Simulation summary

compound & system & functional & remark & result \\
\hline
the aqueous cleavage of the Si-O bond of Si(NH2)2(OH)-OSiH3 (a cluster model of silicon oxynitride) by F⁻ with NH4⁺ & 3 further explicit waters, etchant at 1 mol/L, its parts already together, associative path & r2SCAN-D4/SMD//B3LYP-D4 & this method missed its lab check; probably overstates the barrier, as another protonated group would leave first & Gibbs energy of activation at 25 °C taken as the largest increase from the reactants or any preceding minimum on or off the reaction path 72.8 kJ mol⁻¹; log10(k$_{Eyring}$/s⁻¹) per bond at 25 °C with 1 mol/L pre-associated etchant 0.0 \\
SnF$_{3}$-NHSn(OH)$_{3}$ + OH⁻ reaction in water (Sn–N cleavage, cluster model of an oxidized Sn nitride surface) & 3 extra explicit H2O, [etchant] = 1 M, hydrolysis pathway & r2SCAN-D4/SMD//B3LYP-D4 & this method missed its lab check; rough, as its top isn't a saddle; the metal has fewer neighbors than in many solids, so may react far more easily than its film; the metal may hold too few waters; ωB97M-V's barriers on metals are below measured ones; forms with a further bridge, which can be much lower, were left out & Gibbs energy of activation at 25 °C taken as the largest increase from the reactants or any preceding minimum 96.8 kJ mol⁻¹; log10 of the Eyring rate constant per bond (s⁻¹) at 25 °C and 1 M etchant -4.2 \\
aqueous Si-O scission with OH⁻ as the etching species (SiF$_{3}$-OSi(OH)$_{3}$ cluster for SiO$_{2}$) & 1 further explicit water, etchant at 1 mol/L, a second alternative to the lowest path found, associative path & PBE0-D3(BJ)/SMD//B3LYP-D4 & this method missed its lab check; with so few waters the barrier may be far off & Gibbs energy of activation at 25 °C taken as the largest increase from the reactants or any preceding minimum 93.6 kJ mol⁻¹ \\
the aqueous cleavage of the Si-O bond of Si(OSiH3)F2-OSiH3 (a cluster model of SiO2) by H3PO4 & 6 further explicit waters, etchant at 1 mol/L, associative path & ωB97M-V/C-PCM//B3LYP-D4 & this method missed its lab check & Gibbs energy of activation at 25 °C taken as the largest increase from the reactants or any preceding minimum 95.6 kJ mol⁻¹; log10 of the Eyring rate constant per bond (s⁻¹) at 25 °C and 1 M etchant -3.9 \\